At the the study of adsorption in HSE06 (starting from r²SCAN's structures) level, the Cu$_{2}$BeSiS$_{4}$ (001) surface (space group I-42m) (slab: large) shows a CO adsorption energy (HSE06) of -0.80 eV.

At the the study of adsorption in HSE06 (starting from r²SCAN's structures) level, the NdBi$_{2}$CuO$_{4}$Cl$_{2}$ (001) surface (space group I-4m2) (slab: large) shows a CO adsorption energy (HSE06) of -0.79 eV.

According to the study of adsorption in HSE06 (starting from r²SCAN+rVV10's structures), a (110) slab of copper indium titanium sulfide CuInTiS$_{4}$ (space group P4$_{1}$22) (slab: large) has a CO adsorption energy (HSE06) of -0.45 eV.

According to the study of adsorption in HSE06 (starting from r²SCAN+rVV10's structures), the (110) surface of AgInHfS4 (space group P4122) (slab: large) has a CO adsorption energy (HSE06) of -0.57 eV.